Computed values

HSE06@PBE gives the (11-20) surface of Li3Sb (space group P63/mmc) (11.4 Å film) a calculated band gap E_g of 1.2 eV. Experiment gives bulk Li3Sb (α, Na3As type, P63/mmc) a band gap of 1.0 eV (thermal gap, approximate).
LDA predicts that the ordered Cd0.75Zn0.25Se (11-20) surface (space group No. 156) (d_slab = 6.3 Å) has a calculated band gap E_g of 1.8 eV.
LDA gives Ni6PSn2 (space group No. 189) a calculated band gap E_g of 0.0 eV.
HSE06 gives ordered Al0.5In0.5P0.25As0.75 (space group No. 25) a calculated band gap E_g of 1.4 eV.